Computed values

crystal, symmetry, system, method, remark, result
Ru2ScZr, Fm-3m, "neutral Ru-on-Zr antisite defect, relative to the pure elements, supercell of 32 atoms", OFR2, doubtful: it includes the strain energy of another functional's geometry, formation enthalpy 2.6 eV
Ba6NNa16, Im-3m, "neutral Ba-on-Na antisite defect (8-fold site), relative to the pure elements, supercell of 46 atoms", LDA, doubtful: it includes the strain energy of another functional's geometry, formation enthalpy 0.1 eV
B4GaP4Sb, Imm2, "neutral B vacancy (site 3 of 4), relative to the pure elements, supercell of 50 atoms", GGA-PBEsol, -, formation enthalpy 2.7 eV
BiInLaSe4Tl, P2/m, -, rSCAN, doubtful: it includes the strain energy of another functional's geometry, excess enthalpy over a mechanical mixture of P2/m LaIn2BiSe4 and P2/m LaTl2BiSe4 5.216 meV per atom
Cu2SnSr, P6_3/mmc, -, LDA, -, average DOS within approximately ±0.2 eV of the Fermi level 0.369 states/eV per atom
BaSn2Te3, P-3m1, "(11-20) surface, 9.2 Å film", GGA-PBEsol, -, electron affinity 2.9 eV
In2GaSb3, P21, "neutral O interstitial, 24-atom cell, from the pure elements", mBEEF, doubtful: it includes the strain energy of another functional's geometry, formation enthalpy -1.6 eV
As2HfTi2Zr, I4mm, "neutral As-on-Zr antisite defect, relative to the pure elements, supercell of 30 atoms", r2SCAN+SOC, doubtful: it includes the strain energy of another functional's geometry, formation enthalpy 3.7 eV
Cs2CrHg2Br4, I4/mmm, "Al substituting for Hg, 1 in 8", HSE, doubtful, calculated largest energy gap near the Fermi level 0.487 eV; calculated HOMO-LUMO gap 0.487 eV
Si2Ta, P3_212, "Pb-for-Ta substitution, substituted fraction x = 1/9", r²SCAN, -, average DOS within approximately ±0.4 eV of the Fermi level 0.297 states/eV per atom
Bi3La7N2, I4/mmm, "In-for-Bi substitution (9-fold site), substituted fraction x = 1/6", HISS, -, average DOS within approximately ±0.4 eV of the Fermi level 0.575 states/eV per atom
MoS6V2, C2/m, -, HSE06+D3(BJ), doubtful: it includes the strain energy of another functional's geometry, formation enthalpy -0.9 eV/atom
C2Zr3, Immm, -, HSE12s, -, calculated band gap 0.0 eV
AlSn4, Ccce, -, SevenNet-0 (machine-learned potential), doubtful: it relaxed to a cell whose proportions differ from the given one's by over 8%; without LO-TO splitting, highest phonon wavenumber at q = 0 (without LO–TO splitting) 196 1/cm
Y2RuNi, P4/mmm, "(110) surface, 4.7 Å film", HSE, doubtful: it includes the strain energy of another functional's geometry, surface energy 1.4 J/m²
GeMgN2, P2_1/c, -, GGA-PBEsol, -, static k value 9
Pb4SnS2Se3, R-3m, "(11-20) surface, 8.5 Å film", GGA-PBEsol, -, calculated band gap 0.8 eV
PtScSn (10-10), P6_3mc, 7.8 Å thick, HSE12, doubtful: it includes the strain energy of another functional's geometry, surface energy 1.7 J/m²
IrRhZnSi, F-43m, "(110) surface, 6.3 Å film", BEEF-vdW, -, calculated band gap 0.0 eV
ZrTiTe3, P21/m, "(010) surface, 3.8 Å film", r2SCAN+D3(BJ)-ATM, -, electron affinity 4.7 eV
Bi3Ca2In2, C2/m, -, GGA-PBEsol, -, lowest Γ-point phonon frequency excluding acoustic modes (imaginary reported as negative) 38.71 1/cm
Ca4N2BrI, R-3m, "(11-20) surface, 7.4 Å film", PET-MAD-S 1.6 (machine-learned potential), -, surface energy 0.7 J/m²
AuCuO2, P6_3/mmc, -, HSE, doubtful: it includes the strain energy of another functional's geometry, formation enthalpy -0.2 eV/atom
Ca3MgAg2, P4/mmm, "(110) surface, 10.3 Å film", HSE, -, workfunction 2.8 eV